compound & space group & case & measured & functional & remark & result \\
\hline
In2GeSiO7 & #8 & +0.8% isotropic strain within the (001) plane & - & PBEsol & - & computed E_gap 2.38 eV \\
SnSiGe2 & P3m1 & +2.4% uniaxial strain along [11-20] & - & r2SCAN & - & elastic strain energy 4.915 meV per atom; uniaxial normal stress (compression negative) 2.570 GPa \\
TaNbCo6 intermetallic & #123 & - & - & PET-OMat-S (machine-learned potential) & - & V/N 12.1 Å³ per atom \\
RbLi2SrSe4 & I4mm & - & - & PET-OMat-S (machine-learned potential) & - & V/N 25.2 Å³ per atom \\
B1 AlN & - & - & bulk modulus = 221 GPa (rock-salt, high-pressure phase, zero-pressure value, energy-dispersive XRD) & r2SCAN & - & incompressibility 277 GPa \\
ZnGa6SiN8 & #111 & - & - & PBEsol & - & minimum optical phonon frequency ω_min at the Γ point (imaginary modes negative) 141.4 1/cm \\
SbI4 & Imma & - & - & PBE+D2 & doubtful & electronic density of states near the Fermi level (within about 0.4 eV) 0.701 states/eV per atom \\
Ta3CN2 & #38 & -1.2% isotropic strain within the (001) plane & - & PBEsol & - & longest C bond length in the first coordination shell 2.157 Å; ε_⊥ (normal to the (001) plane) 0.919 % \\
zirconium silicide ZrSi & #216 & P = 12 GPa & - & PBEsol & - & electronic density of states near the Fermi level (within about 0.2 eV) 0.653 states/eV per atom \\
silver indium selenide AgInSe2 & #166 & - & - & LDA & - & electronic density of states near the Fermi level (within about 0.2 eV) 0.377 states/eV per atom; avg. Fermi velocity v_F 4.944 10⁵ m/s \\
SnGeSSe & Pm & +0.75% shear strain between [010] and [100] & - & GW (G0W0@PBEsol) & - & computed E_gap 0.84 eV \\
CaMg2Bi2 intermetallic & #164 & +0.5% uniaxial strain parallel to [1-100] & - & r2SCAN0 & - & computed E_gap 1.97 eV \\
Ni2AuAg intermetallic & #12 & FM state & - & PBE & - & total magnetic moment per atom 0.20 μ_B/atom \\
Ge4SSe2Te & Pm & +4.5% uniaxial strain along [001], other dimensions held & - & rev-vdW-DF2 & - & elastic strain energy 5.326 meV per atom; uniaxial normal stress (compression negative) 1.488 GPa \\
Bi-IV & - & - & - & r2SCAN & doubtful: the k-mesh, or the interpolation on it, may be too coarse & electronic density of states near the Fermi level (within about 0.4 eV) 0.525 states/eV per atom \\
W3MoS8 & - & sheet, +2% uniaxial strain in its plane, at right angles to a shortest lattice vector, other dimensions held & - & HSE06@PBE & - & computed smallest direct gap 2.263 eV \\